Computed values

* Hf4InGaC2 [R3m]: r2SCAN atomic volume 16.9 Å3/atom
* MgAs2Cl2 [R-3m]: HSE06+D3 formation energy from the elements -1.23 eV atom⁻¹
* Ti6Ta5NbN14 [P1]: r2SCAN modulus of rigidity (G) 181 GPa, Young's modulus E 447 GPa
* FeAl(BO3)2 [R-3], temperature: 300: Boltzmann equation in r²SCAN+U (remark: without scattering by spins) average lattice thermal conductivity at room temperature (r2SCAN+U) 21.0 W/m-K, lattice thermal conductivity along the least conductive direction at room temperature (BTE, r2SCAN+U) 18.96 W/m-K, lattice thermal conductivity anisotropy κ_max/κ_min at room temperature (r2SCAN+U, BTE) 1.16
* TiWN2 [P6_3/mmc], (10-13) surface plane: PBEsol work function φ 3.51 eV
* rock-salt PaC, spin-orbit: if heavy: the Boltzmann equation for a metal (r²SCAN, scaled by Ziman's formula, with PBEsol's spin-orbit correction) phonon-limited resistivity at 77 K from the Ziman formula (r2SCAN, including any spin-orbit correction) 1.88 uOhm cm
* GdAu3O6 [I4_1/a]: HSE06 computed electronic band gap Eg with SOC included 2.85 eV
* rock-salt GeAs: PBEsol atomic volume 19.1 Å3/atom
* ZnAl2SnAs4 [Pmn21]: r2SCAN ρ_calc 4.65 g/cm³, signed distance to the hull of all other phases (positive above) 14 meV per atom, E_coh 3.34 eV atom⁻¹
* CaZnGaAs2 [R-3m], temperature: 300: Boltzmann equation in PET-MAD, on a structure that the potential relaxed and DFT didn't orientationally averaged κph at room temperature from the BTE with MLIP force constants 4.24 W/m-K, maximum directional lattice thermal conductivity κ_lat at room temperature (BTE with MLIP force constants) 4.62 W/m-K, phonon thermal conductivity κph in the direction where it is lowest, from the Boltzmann equation with an ML potential at room temperature 3.48 W/m-K, κL,max/κL,min at room temperature (MLIP, BTE) 1.33, mean phonon thermal conductivity κph at room temperature for isotopically pure material (Boltzmann transport, machine-learned force field) 4.28 W/m-K, phonon ⟨Γ/ω⟩ at room temperature (MLIP, BTE) 1.92 %
* CsRbMgGeTe4 [I222]: r²SCAN+rVV10 B0 20 GPa
* MgZn4O5 [P3m1]: HSE06 computed E_gap 2.73 eV [experiment: Zn0.8Mg0.2O (alloy, wurtzite, P63mc): optical gap 3.75 eV (film, 300 K, nominal composition, Mg fraction 0.1725 by EDX, Tauc plot of absorption)]